crystal	space group	theory	result
CdHg3S2SeTe	Amm2, no. 38	r2SCAN meta-GGA	density 7.015 g/cm³; mean distance to the nearest neighbour 2.620 Å; lattice constant a 4.354 Å; lattice constant b 8.705 Å; lattice constant c 12.30 Å; mean distance from Cd to its 4 nearest neighbours 2.668 Å
ordered AuBr0.5I0.5	P4_2cm, no. 101	r2SCAN+D3(BJ)	lattice constant a 4.242 Å; lattice constant c 13.29 Å; density 8.345 g/cm³; mean distance to the nearest neighbour 2.524 Å; mean spacing of the layers 6.644 Å
MgZrSc5Sn	Amm2	PET-OMat-S (machine-learned potential)	shear modulus (Hill average) 36.05 GPa; Young's modulus (Hill average) 90.30 GPa; highest zone-centre vibration of the computed cell 241.1 cm⁻¹; energy of mixing from MgZr6Sn and MgSc6Sn in the P-6m2 structure 9.484 meV/atom; Poisson's ratio (Hill average) 0.253; longitudinal speed of sound in a polycrystal 5.146 km/s
InNbRh2V	I4mm, no. 107	r2SCAN meta-GGA	energy of mixing from V2Rh2In and Nb2Rh2In in the I4/mmm structure 14.66 meV/atom